First-principles data

r²SCAN gives CaNiSn3 (Cmmm) a formation energy of -0.41 eV per atom.
r²SCAN gives BaAuGa (P2_13) a formation energy of -0.74 eV per atom.
r²SCAN gives ordered In0.125Ga0.875N (Cm) a formation energy of -0.54 eV per atom.
In experiments on Al4C3 (R-3m), the formation enthalpy is -215.8 kJ/mol (298 K). HSE predicts that rhombohedral Al4C3 (R-3m) has a formation energy of -0.18 eV per atom.
r²SCAN predicts that ordered ZnSnAs0.5P1.5 (C2) has a formation energy of -0.27 eV per atom.
r²SCAN predicts that PrTi2Ir2 (I4/mmm) has a formation energy of -0.87 eV per atom.
r2SCAN+rVV10 predicts that AgInSeS (I212121) has a formation energy of -0.53 eV per atom.
r²SCAN gives TmCoSi2 (Cmcm) a formation energy of -0.75 eV per atom.
r2SCAN+rVV10 gives MoRuBe (Pnma) a formation energy of -0.15 eV per atom.
r²SCAN gives Ba3ReN4 (Pmn2_1) a formation energy of -0.87 eV per atom.
r²SCAN predicts that ordered CaSiAs0.5P1.5 (C2) has a formation energy of -0.77 eV per atom.
r2SCANh predicts that AlGeO3 (P-31m) has a formation energy of -2.48 eV per atom.